Calculated properties

We ran PBEsol on rescaled r2SCAN geometries on O at a vacancy trap on the Si sublattice of titanium silicon carbide (space group #194) (O adjacent to 3 Ti) (remark: not checked against measurements; the lowest interstitial has a host atom off its site, which may take a high barrier to reach) and found that its ZPE-uncorrected E_bind(O_i–vacancy) with attraction taken as positive is 1.18 eV and its vacancy trap binding energy for the oxygen interstitial (attraction positive, r2SCAN ZPVE included) is 1.17 eV.

When O at a vacancy trap on the B sublattice of zirconium diboride (space group #191) (O adjacent to 1 B) is calculated with r2SCAN+rVV10 on rescaled r2SCAN geometries (remark: not checked against measurements), the ZPE-uncorrected E_bind(O_i–vacancy) with attraction taken as positive is 3.15 eV and the vacancy trap binding energy for the oxygen interstitial (attraction positive, r2SCAN ZPVE included) is 3.18 eV.

When O at a vacancy trap on the N sublattice of Ta4N5 (space group #87) (lowest-energy N site, O coordinated by 5 Ta and 1 N) is calculated with r2SCAN+rVV10 on rescaled r2SCAN geometries (remark: not checked against measurements), the ZPE-uncorrected E_bind(O_i–vacancy) with attraction taken as positive is 4.86 eV and the vacancy trap binding energy for the oxygen interstitial (attraction positive, r2SCAN ZPVE included) is 4.90 eV.

When O at a vacancy trap on the N sublattice of AlTi2N (space group #194) (O adjacent to 6 Ti) is calculated with RPBE on rescaled r2SCAN geometries (remark: not checked against measurements), the ZPE-uncorrected E_bind(O_i–vacancy) with attraction taken as positive is 2.24 eV and the vacancy trap binding energy for the oxygen interstitial (attraction positive, r2SCAN ZPVE included) is 2.24 eV.